HSE06 gives BaMg2Se3(011) [Immm] (top layer half a layer of Ba, then Se, from the bulk band edges) an IP of 4.35 eV. r²SCAN gives a randomly mixed alloy of Sc0.5Y0.5VO4 [I4_1/a] a mean separation between nearest-neighbor yttrium and oxygen atoms of 2.35 Å and a mean separation between nearest-neighbor scandium and oxygen atoms of 2.25 Å. DD-RSH-CAM gives S vacancy in Ba2BiInS5 [Cmc21] (site 4a at 0 0.5 0.91) (remark: further charges may be stable) a (2+/0) thermodynamic transition level above the valence band edge of 1.44 eV and a (2+/0) thermodynamic transition level below the conduction band edge of 1.17 eV. r²SCAN gives the (112) surface of LaZn2InAl [I-4m2] (ending in Zn over LaInAl) a work function φ of 3.74 eV. r2SCAN with HSE06 band edges gives Mg on Cu's site in delafossite CuInO2 [R-3m] (in the growth that favours it most) an energy of defect formation with the Fermi level at the gap centre of 1.85 eV. HSE06 gives Ca_Hf–F_i in monoclinic hafnium(IV) oxide [P2_1/c] (remark: Ca_Hf–F_i(-1) can rearrange into a lower defect; the host may rearrange around Ca_Hf–F_i(-1); Ca_Hf–F_i can rearrange into a lower defect) a (−/3−) thermodynamic transition level above the valence band edge of 2.12 eV and a (−/3−) thermodynamic transition level below the conduction band edge of 3.56 eV. r²SCAN predicts that a dilute Ga impurity in D88 pentavanadium trisilicide (remark: it replaces Si; with a chemical potential of -0.92 eV for the replaced atom) has an enthalpy of solution from the pure element of 0.10 eV. r²SCAN gives ZrTiAs(101) [I4/mmm] (top layer half a layer of Zr, then As) a work function φ of 3.66 eV. HSE06 predicts that ordered In1.5Ga0.5O3(332) [Ia-3] (top layer 2 O (out of In4O8), then O, half a layer of In2O2, 2 Ga, In2O (out of In2O2) and O, from the bulk band edges) has an electron affinity χ of 4.55 eV. HSE06 gives the (0001) facet of skippenite (Bi2TeSe2) (top layer Se, then Bi, from the bulk band edges) an IP of 5.95 eV. r2SCAN+rVV10 gives the (001) surface of Tl2Hg3S4 [C2/c] (ending in Tl over S) a surface energy σ of 0.29 J m-2. HSE06 gives the (10-1) surface of CaAlSiN3 [P21] (ending in N over Si, from the bulk band edges) an electron affinity χ of -0.03 eV. r²SCAN gives Cu2(PO4)F(10-1) [C2/c] (top layer O, then CuO) a magnetization integrated within the sphere around each topmost Cu atom of 0.64 Bohr magnetons. r2SCAN+rVV10 gives BiInS2 [P3m1] a minimum bismuth–sulfur bond distance d_min of 2.72 Å and a minimum indium–sulfur bond distance d_min of 2.87 Å. RPA+ on HSE06's orbitals gives diffusion of Zn-site Ga via Zn vacancies in zinc monoselenide (ZnSe) (singly negative) (remark: this method missed its lab check) an energy barrier for migration in three dimensions of 1.70 eV. r²SCAN predicts that fluorite-type copper dialuminide(110) (top layer CuAl2, then CuAl2) has a direction-averaged surface stress (tensile positive) of 1.0 N/m.